Simulation summary

| formula | symmetry | system | method | remark | result |
|---|---|---|---|---|---|
| SiH2Cl2(ads) → SiH2Cl(ads) + Cl(ads) on Si-terminated IrSi(011), axes b < a < c, at an Si precoverage of 7.6 nm⁻² | - | lateral cell area: 1.57 nm² | optB88-vdW//rev-vdW-DF2 | the same calculation in rev-vdW-DF2 missed its lab check on clean surfaces' barriers; the clean surface's value is doubtful; it binds differently on the clean surface | transition-state energy relative to that on the clean surface, both referenced to the gas phase 0.48 eV |
| Al(C2H5)Cl2(ads) on RuAl(110) with Al/Ru termination | - | - | RPBE//rev-vdW-DF2 | the same calculation in rev-vdW-DF2 missed its lab check on binding energies | free energy of adsorption with harmonic vibrational contributions at 200 °C and 10 Pa 0.33 eV; free energy of adsorption with harmonic vibrational contributions at 300 °C and 10 Pa 0.61 eV; free energy of adsorption with harmonic vibrational contributions at 400 °C and 10 Pa 0.89 eV |
| α-alumina | R-3c | calcium at the aluminum position neighboring zirconium at the aluminum position, charge 0, atom: O with 2 Al at 1.84 to 1.86 Å, 1 Zr at 2.08 Å and 1 Ca at 2.36 Å, 2.1 Å from the defect | HSE06 ΔSCF on r2SCAN geometries | such values missed their lab check | ΔEB(O 1s) relative to the perfect crystal -0.42 eV |
| bixbyite indium oxide | Ia-3 | nitrogen at the oxygen position neighboring zinc at the indium position, charge -1, spin 1/2, on the In site with 6 O at a mean 2.19 Å, about C1 symmetry, nucleus: In with 1 N at 2.16 Å and 5 O at 2.18 to 2.24 Å, 2.16 Å from the atom with the most spin | r2SCAN on HSE06 geometries | - | N↑ − N↓ in the atom's Voronoi cell -0.005 electrons |
| gas-phase ion-pair formation e⁻ + V(SiMe3)Cl3 → V(SiMe3)Cl2⁺ (rearranged) + Cl⁻ + e⁻ | - | - | PBE0-D3(BJ)//ωB97X-D3(BJ) | not checked against measurements | 0 K thermochemical threshold energy 6.42 eV |
| monoclinic zirconia | P21/c | aluminum at the zirconium position neighboring lanthanum at the zirconium position, charge -1, spin 1/2, about C1 symmetry, nucleus: Zr with 7 O at 2.02 to 2.34 Å, 3.62 Å from the atom with the most spin | HSE | this charge is never the stable one; the isotropic part is numerically unsure by about 3 MHz; the isotropic part lacks core polarization | a_iso(⁹¹Zr) 3.65 MHz |
| clean (100) facet of the cubic polymorph of TaN (distorted structure) | - | C atom (bonded to 3 H and C; one of 3 alike) of intact adsorbed GaEt3, coverage = 0.65/nm2 | r2SCAN ΔSCF on r2SCAN+rVV10 geometries | not checked against measurements; the thin slab distorts; the surface is metastable, as it has a lower form; the slab is probably too thin, so it may be 0.4 eV off | C 1s core-level shift vs. C bonded to 3 H and C in gaseous TEGa (adsorbate-free surface work function added) -1.54 eV; initial-state part of the C 1s shift (relative to C bonded to 3 H and C in gaseous GaEt3, after adding the adsorbate-free surface's work function) 0.48 eV; final-state (screening) part of the C 1s shift (relative to C bonded to 3 H and C in gaseous GaEt3, after adding the adsorbate-free surface's work function) -2.02 eV |
| aqueous cleavage of the B-O bond of [BF3-OH]⁻ by HF with H3O⁺ | - | adduct-free direct pathway, 1 M etchant as a preformed complex, 3 added explicit waters | ωB97M-V/C-PCM//B3LYP-D4 | this method missed its lab check; the change with temperature is unreliable | log10(k_Eyring/s⁻¹) per bond at 80 °C with 1 mol/L pre-associated etchant 1.8 |
| Al3GaP4 | P-43m | iron at the gallium position, alloy with an ordered atomic arrangement | r2SCAN with HSE06 band edges | this method missed its lab check | most positive thermodynamically stable charge state 0.00 e; lowest value of q among the stable charge states -1 e |
| Si(111), with one OH on each top Si atom, after replacing 2.6 OH per nm² by Cl | - | removal of one surface atom as SiCl(g), 1.15 nm² cell | HSE06//r2SCAN+rVV10 | not checked against measurements; an upper bound | energy required for removal at the least strongly held site found, any ligands being taken from the surface 6.10 eV |
| fluorinated m-HfO2(-111) at a coverage of 18.3 F atoms nm⁻² | - | C atom (bonded to H and 2 C; one of 3 alike) of intact adsorbed MgCp2, coverage = 0.76/nm2 | r2SCAN on r2SCAN+rVV10 geometries | the surface is metastable, as it has a lower form; partly dissociated, with a bond stretched by over 18%; a bond of the surface opens | ground-state q_Bader(C) -0.10 e; spread of initial-state C 1s binding-energy shifts over like sites (maximum minus minimum) 0.39 eV |
| HZO | Pc | strontium at the hafnium position neighboring tungsten at the hafnium position, polar orthorhombic phase, Hf and Zr in alternate (001) planes, charge -2, spin 1, about C1 symmetry, nucleus: O with 2 Zr at 2.08 to 2.35 Å, 1 W at 2.12 Å and 1 Hf at 2.21 Å, 2.12 Å from the atom with the most spin | DD-PBE0 on HSE06 geometries | - | ¹⁷O Fermi contact term 0.71 MHz; electron–nuclear dipolar coupling constant T for ¹⁷O (A∥ = A_iso + 2T) 2.23 MHz; ¹⁷O quadrupolar coupling constant CQ -2.86 MHz; N↑ − N↓ in the atom's Voronoi cell 0.047 electrons |
| Ge on Ga's site with added H near the interface of SiO2 on the polar faces of GaN | - | 3.2 Å into the GaN from its (0001) gallium-face interface with SiO2 (interface 1) | r²SCAN | one site in one model; not checked against measurements | passivation energy ΔE_pass w.r.t. molecular H2 at EF − E_VBM = Eg/2 in GaN (< 0 if exothermic) 0.91 eV |
| the aqueous cleavage of the Si-O bond of Si(CH3)2(OH)-OSi(OH)3 (a cluster model of a low-k organosilicate) by H2PO4⁻ | - | 3 further explicit waters, etchant at 1 mol/L, associative path | ωB97M-V/C-PCM//B3LYP-D4 | this method missed its lab check; the change with temperature is unreliable; a lower path may exist | log10 of the pseudo-first-order Eyring rate constant per bond in s⁻¹ at 80 °C and 1 mol/L etchant -4.5; log10 of the pseudo-first-order Eyring rate constant per bond in s⁻¹ at 160 °C and 1 mol/L etchant -2.3 |
| magnesium oxide | - | boron at the magnesium position neighboring sodium at the magnesium position, charge -1, spin 1/2, about Cs symmetry, nucleus: O with 5 Mg at 1.95 to 2.05 Å, 2.75 Å from the atom with the most spin, mean of 2 alike | HSE | - | ¹⁷O Fermi contact term -45.9 MHz; electron–nuclear dipolar coupling constant T for ¹⁷O (A∥ = A_iso + 2T) -4.66 MHz; ¹⁷O quadrupolar coupling constant CQ 1.72 MHz; ηQ 0.13; N↑ − N↓ in the atom's Voronoi cell 0.043 electrons; PAW-sphere s spin population of the atom 0.005 electrons |
| amorphous In-Zn oxide (In:Zn = 5:1) | - | O atom (bonded to 2 In and 2 Zn at 2.00 to 2.27 Å), defect-free, quenched sample 3 | LAK on r2SCAN geometries | such values missed their lab check; a learned potential made the glass | ¹⁷O quadrupolar coupling constant C_Q 3.20 MHz |